We ran DD-PBE0 on HSE06 geometries on Hf on Al's site in wurtzite AlN [P63mc] (charge 0, spin 1/2, about Cs symmetry, nucleus: Al with 4 N at 1.90 to 1.92 Å, 2.98 Å from the atom with the most spin, mean of 2 alike) (remark: the isotropic part lacks core polarization) and found that its isotropic ²⁷Al hyperfine coupling a is 8.01 MHz and its axial ²⁷Al hyperfine coupling b (A∥ = a + 2b) is 7.88 MHz.